Compound & Space group & Method & Remark & Energy of mixing from RuNi2Al3 and RuNi2Ge3 in the P4/mmm structure [meV/atom] \\
\hline
Ru2Ni4AlGe5 & I4/mmm & DFT-PBEsol & doubtful: the cell and its end members may not have kept one structure & -5.770 \\